Computed values

With r²SCAN+rVV10, we obtain for rhombohedral K3La3Te2S4 (R-3m) an E_f of -2.0 eV per atom.
Calculations on SrZn2 (I41/amd) with r2SCAN yield a crystal density of 4.77 g/cm³, a formation energy ΔE_cp relative to the most competing phases of -8 meV atom⁻¹, a cohesive energy per atom of 1.82 eV per atom and a DOS at the Fermi level of 0.75 per eV per atom.
Calculations on monoclinic KBe2H5 (C2/c) with HSE06 yield an E_f of -0.2 eV per atom.
With r²SCAN+U, we obtain for orthorhombic CsV2O5 (Ama2) a maximum on-site magnetic moment of 0.65 μB, a saturation magnetization of 0.00 T and a magnetic energy difference ΔE = E_other − E_FM (lowest-energy other order) of -7 meV per magnetic atom.
With r²SCAN+rVV10, we obtain for orthorhombic Sn2SeS (Pmc21) a V/N of 26 Å^3/atom.
Calculations on orthorhombic Gd2OsB6 (Pbam) with r2SCAN yield a crystal density of 9.60 g/cm³, a formation energy ΔE_cp relative to the most competing phases of -37 meV atom⁻¹, a cohesive energy per atom of 6.57 eV per atom and a DOS at the Fermi level of 0.05 per eV per atom.
With r²SCAN+rVV10, we obtain for orthorhombic Rb2SnAs2 (Ibam) an E_f of -0.5 eV per atom.
With r²SCAN+rVV10, we obtain for monoclinic Rb2AgPtI6 (P21/c) (non-spin-polarized) an E_f of -0.8 eV per atom.